First-principles data

Q: What does PBEsol give for Rh4PtGa5 (P4/mmm)?
A: The D(E) averaged from about 0.2 eV below to about 0.2 eV above E_F is 0.356 states/eV per atom.

Q: What does HSE06 give for tetragonal Al2 In1 Zn2 (I4/mmm)?
A: The D(E) averaged from about 0.2 eV below to about 0.2 eV above E_F is 0.220 states/eV per atom.

Q: What does HSE06 give for the tetragonal Cu1 Pd2 Sc1 (100) surface (I4/mmm) (t_film = 10.1 Å)?
A: The D(E) averaged from about 0.2 eV below to about 0.2 eV above E_F is 0.274 states/eV per atom.

Q: What does HSE06 give for the tetragonal Ge1 Ir2 La1 P1 (100) surface (P4/nmm) (t_film = 6.2 Å)?
A: The D(E) averaged from about 0.2 eV below to about 0.2 eV above E_F is 0.488 states/eV per atom.